Crystal, Space group, System, Functional, Bader charge of Bi in the lowest-energy configuration [e], Bi magnetic moment in the lowest-energy configuration [μB], "Defect-induced volume change upon relaxation, lowest-energy state [Å3]", Closest Bi-Ta contact in the lowest-energy structure [Å], Closest Bi-C contact in the lowest-energy structure [Å]
tantalum carbide, No. 225, "bismuth diffusing by the vacancy mechanism, on the C sublattice, in a pair with one C vacancy", r2SCAN meta-GGA, -0.71, 0, 19.8, 2.57, 3.03